First-principles data

With HSE06+SOC, we obtain for electrons in ScPSe4 (P-1) a thermopower at 900 K for a doping level of 1e+18 cm⁻³ of -648 μV/K, a thermopower at 900 K for a doping level of 1e+19 cm⁻³ of -450 μV/K, a thermopower at 900 K for a doping level of 1e+20 cm⁻³ of -254 μV/K and a thermopower at 900 K for a doping level of 1e+21 cm⁻³ of -84 μV/K.
With HSE06, we obtain for electrons in HoP (Fm-3m) a thermopower at 900 K for a doping level of 1e+18 cm⁻³ of -13 μV/K, a thermopower at 900 K for a doping level of 1e+19 cm⁻³ of -14 μV/K, a thermopower at 900 K for a doping level of 1e+20 cm⁻³ of -19 μV/K and a thermopower at 900 K for a doping level of 1e+21 cm⁻³ of -42 μV/K.